DFT (r2SCAN) run on amorphous InGaZnO4 with a low mass density of 4.75 g cm⁻³, O atom (bonded to 1 Ga and 2 Zn at 1.79 to 1.92 Å), melt-quench model no. 4, without defects (remark: such values missed their lab check; a learned potential made the glass) finished: nuclear quadrupole coupling constant C_Q of ¹⁷O = -4.74 MHz, η (EFG) = 0.79